## 8-formula-unit perovskite CaTiO3 cell containing 2 N in place of O and 1 vacant O site, most stable configuration found, fully relaxed, P1 symmetry, pseudocubic a ≤ b ≤ c
LDA results
remark: the same calculation in r2SCAN+rVV10 missed its lab check; the cell is polar, so this may be a frozen ferroelectric's response
soft-mode share of the ionic permittivity along b: 0.17

## NaCl-type MgO with 5 Be substituted for Mg per 16 formula units, one SQS realization, zero-stress geometry, s.g. P1, a ≤ b ≤ c in pseudocubic notation
r²SCAN+rVV10 results
remark: this method missed its lab check
soft-mode share of the ionic permittivity along b: 0.19
soft-mode share of the ionic permittivity along c: 0.11